CaPu(BO3)2 [R-3] by DFT (r2SCAN) -> energy above the convex hull 52 meV atom⁻¹, cohesive energy 6.55 eV per atom, crystallographic density D<sub>x</sub> 5.46 g/cm3, formation energy per atom including spin-orbit coupling -3.092 eV per atom
L21 GdCu<sub>2</sub>In by DFT (r2SCAN) -> unscreened free-carrier plasma energy ħω_p 4.18 eV, minimum unscreened ħω_p over polarizations 4.13 eV, ħω of the lowest plasmon 12.70 eV, quasi-static Q<sub>LSPR</sub> (−ε<sub>1</sub>/ε<sub>2</sub>) at 633 nm 0.34, fraction of incident sunlight absorbed by an opaque specimen 44 %, luminous transmittance T<sub>lum</sub> for a 10 nm thin film 34 %
ScVSbO<sub>6</sub> [C2/c] by r2SCAN+U shifted to the HSE06 gap -> n at 589 nm along the indicatrix axis 15° from the crystallographic c axis 2.07, index of refraction at 589 nm along a principal axis tilted 16° from a 2.27, b-axis refractive index at 589 nm 2.30
HfPt12Sn3 [P4/mmm] by DFT (r2SCAN) -> real part of the dielectric function at 633 nm 20, dielectric loss factor ε″ at 633 nm wavelength 38
La<sub>5</sub>RuZn<sub>2</sub> [Pbam] by DFT (r2SCAN) -> V<sub>zz</sub>(Ru) 16.2 ×10²¹ V/m², η of the EFG at Ru 0.53, magnitude of C<sub>Q</sub>(Ru) 181 MHz, highest nuclear quadrupole resonance frequency of ruthenium 51.6 MHz, V<sub>zz</sub>(Zn) 3.57 ×10²¹ V/m², η of the EFG at Zn 0.27
BiGaO<sub>3</sub> [Cm] by r2SCAN shifted to the HSE06 gap + SOC -> long-wavelength refractive index 2.26, ε<sub>inf</sub> 5.11, n at 589 nm 2.35, zero-frequency electronic birefringence Δn(0) 0.159, birefringence (λ = 589 nm) 0.192, V-number 19
Pb2FeO2BrCl [Cm] by r2SCAN+U+rVV10 shifted to the HSE06 gap -> long-wavelength refractive index 2.23, ε<sub>inf</sub> 4.97, n at 589 nm 2.32, zero-frequency electronic birefringence Δn(0) 0.088, birefringence (λ = 589 nm) 0.106, V-number 17
C<sub>24</sub>H<sub>18</sub>CuN<sub>2</sub>O<sub>8</sub> [P-1] by r2SCAN+rVV10 shifted to the HSE06 gap -> index of refraction at 589 nm along a principal axis tilted 18° from a 1.55, RI at 589 nm (vibration direction 35° from b) 1.96, n at 589 nm along the indicatrix axis 32° from the crystallographic c axis 2.01
Ba<sub>2</sub>LaIrO<sub>6</sub> [Fm-3m] by DFT (r2SCAN) -> average Bader volume of Ba 24.0 Å3, average Bader volume of La 17.1 Å3, average Bader volume of Ir 11.0 Å3, average Bader volume of O 13.7 Å3
C10H4Br4N2 [Cc] by r2SCAN+rVV10 -> electron effective mass m<sub>e</sub>* along the b direction 3.5 m_e, m<sub>e</sub>* (8° from c*) 5.5 m_e, electron m* at 8° relative to the a axis 14 m_e
TiRuP [P-62m] by DFT (r2SCAN) -> unscreened free-carrier plasma energy ħω_p 2.67 eV, minimum unscreened ħω_p over polarizations 1.93 eV, ħω of the lowest plasmon 22.39 eV, fraction of incident sunlight absorbed by an opaque specimen 45 %, luminous transmittance T<sub>lum</sub> for a 10 nm thin film 16 %, hyperbolic bandwidth 0.00 eV
SrRuGa6 [P4/mmm] by DFT (r2SCAN) -> Ru 4d orbital occupancy per atom 7.6, centroid of the occupied Ru 4d PDOS (E<sub>F</sub> = 0) -1.94 eV, Ga 4s orbital occupancy per atom 1.1, centroid of the occupied Ga 4s PDOS (E<sub>F</sub> = 0) -6.47 eV, Ga 4p orbital occupancy per atom 2.1, centroid of the occupied Ga 4p PDOS (E<sub>F</sub> = 0) -3.31 eV
C<sub>12</sub>H<sub>19</sub>BO<sub>4</sub> [P-1] by r2SCAN+rVV10 -> formation energy -0.39 eV per atom
Ca<sub>2</sub>Ni<sub>3</sub>RhGa<sub>4</sub> [P-4m2] by DFT (r2SCAN) -> formation energy -0.53 eV per atom
BaLaGa<sub>3</sub>O<sub>7</sub> [Cmm2] by DFT (r2SCAN) -> stiffness coefficient c<sub>11</sub> 202 GPa, stiffness coefficient c<sub>12</sub> 73.4 GPa, stiffness coefficient c<sub>13</sub> 75.9 GPa, stiffness coefficient c<sub>22</sub> 169 GPa, stiffness coefficient c<sub>23</sub> 61.3 GPa, stiffness coefficient c<sub>33</sub> 163 GPa
LaGaF [R-3m] by DFT (r2SCAN) -> m<sub>h</sub>* (ab plane) 2.0 m_e, hole eff. mass (c direction) 4.8 m_e
TaNbNi4Ir2 [Amm2] by DFT (r2SCAN) -> DOS at E<sub>F</sub> 0.32 per eV per atom
Ba<sub>2</sub>MgSi<sub>2</sub>O<sub>7</sub> [P-42<sub>1</sub>m] by r2SCAN + SOC -> SOC-corrected r2SCAN band gap 5.20 eV [expt.: Ba2MgSi2O7 (phase not stated): band gap 7.44 eV (approximate, host of Eu-doped phosphor, photoluminescence excitation)]
Ba<sub>2</sub>RuAgN [P4/mmm] by r2SCAN+rVV10 -> lightness (L*) 75, redness (a*) 2, CIE 1976 b* coordinate 3, metric chroma C*<sub>ab</sub> 3
Fe<sub>2</sub>Ni<sub>3</sub>Rh [Cmmm] by DFT (r2SCAN) -> unscreened free-carrier plasma energy ħω_p 5.47 eV, minimum unscreened ħω_p over polarizations 5.11 eV, quasi-static Q<sub>LSPR</sub> (−ε<sub>1</sub>/ε<sub>2</sub>) at 633 nm 0.16, fraction of incident sunlight absorbed by an opaque specimen 34 %, luminous transmittance T<sub>lum</sub> for a 10 nm thin film 13 %, hyperbolic bandwidth 0.00 eV
Na<sub>2</sub>PtO<sub>3</sub> [Fddd] by DFT (r2SCAN) -> Bader partial charge averaged over Na sites 0.87 e, Bader partial charge averaged over Pt sites 1.50 e, Bader partial charge averaged over O sites -1.08 e
La3MgCo8 [R3m] by r2SCAN + SOC -> magnetic polarization J (spin only) 0.17 T
Zr3CoIr [C2/m] by DFT (r2SCAN) -> Zr 4d orbital occupancy per atom 3.1, centroid of the occupied Zr 4d PDOS (E<sub>F</sub> = 0) -2.13 eV, Co 3d orbital occupancy per atom 7.9, centroid of the occupied Co 3d PDOS (E<sub>F</sub> = 0) -2.05 eV, Ir 5d orbital occupancy per atom 7.9, centroid of the occupied Ir 5d PDOS (E<sub>F</sub> = 0) -3.37 eV
Sc<sub>3</sub>CuN [Imma] by DFT (r2SCAN) -> Sc 3d partial density of states at the Fermi level per eV per Sc atom 0.93, Cu 3d partial density of states at the Fermi level per eV per Cu atom 0.084, N 2p partial density of states at the Fermi level per eV per N atom 0.041